Calculated properties

Task: estimate the DFT-r2SCAN result for ordered Hg₀.₂₅Cd₀.₇₅Sb₀.₇₅As₀.₅P₀.₇₅(11̄0) in P1.
Answer: surface energy 0.46 J/m^2

Q: What does r2SCAN+rVV10 give for the (311) surface of CsSb2O6 in Fd-3m?
A: The surface energy is 0.62 J/m^2.

Q: What does DFT-r2SCAN give for Cd₂Te₃O₈(001) in C2/c?
A: The surface energy is 0.35 J/m^2.

Q: What does r2SCAN+rVV10 give for ordered InAs₀.₂P₀.₈(132) in I4̄?
A: The surface energy is 0.82 J/m^2.

Q: What does r2SCAN+rVV10 give for CuS₂(001) in Pnnm?
A: The surface energy is 0.61 J/m^2.

Q: What does r2SCAN+rVV10 give for the (0001) surface of SnAs2Te4 in R-3m?
A: The surface energy is 0.17 J/m^2.

Q: What does r2SCAN+rVV10 give for YI₂(102) in I4/mmm?
A: The surface energy is 0.28 J/m^2.

Task: estimate the DFT-r2SCAN result for TaCu₃Po₄(311) in P4̄3m (remark: perhaps lowered by a distortion).
Answer: surface energy 0.43 J/m^2

Q: What does r2SCAN+rVV10 give for the (011) surface of NbPTe in Immm?
A: The surface energy is 0.49 J/m^2.

Task: estimate the DFT-PBEsol result for V₃W(213̄1) in R3̄m.
Answer: surface energy 3.18 J/m^2

Task: estimate the DFT-r2SCAN result for the (10-11) surface of BaMg4SnBi2 in R-3m.
Answer: surface energy 0.57 J/m^2

Task: estimate the r2SCAN+rVV10 result for Bi₂Sb(021) in Pmma.
Answer: surface energy 0.34 J/m^2

Q: What does DFT-r2SCAN give for Ca₆CBi₂O(331) in Fm3̄m (remark: may be polar)?
A: The surface energy is 0.90 J/m^2.

Task: estimate the r2SCAN+rVV10 result for Zn₂PI(101) in I4̄2d.
Answer: surface energy 0.48 J/m^2

Q: What does DFT-r2SCAN give for Cu₂HgTiTe₄(100) in P4̄2m?
A: The surface energy is 0.35 J/m^2.

Q: What does DFT-r2SCAN give for the (102) surface of LiCrN2 in I-42d?
A: The surface energy is 1.35 J/m^2.